First-principles data

(111) surface of TiN with a full oxygen overlayer where the next nitrogen layer would lie and hydrogen on every third oxygen atom, surface Ti atom (bonded to 3 O, and to O and C of the adsorbate; 0.7 Å above the adsorbate-free surface's top heavy atom) beside intact adsorbed benzaldehyde, areal coverage of 1.08 per square nanometer
functional: PBEsol ΔSCF on r2SCAN+rVV10 geometries
remark: its lab check passed, but had no case like this; an idealized termination; a bond of the surface opens
ΔBE(Ti 2p3/2) vs. the substrate peak: 0.54 eV

bare TiSi2 (001) substrate (C54 phase), surface Ti atom (bonded to 8 Si, and to Cl and Zr of the adsorbate; level with the adsorbate-free surface's top heavy atom; one of 2 alike) beside intact adsorbed ZrCl4, areal coverage of 0.64 per square nanometer
functional: RPBE ΔSCF on r2SCAN+rVV10 geometries
remark: its lab check passed, but had no case like this; the thin slab distorts; the surface is metastable, as it has a lower form; partly dissociated, with a bond stretched by over 18%
ΔBE(Ti 2p3/2) vs. the substrate peak: 0.56 eV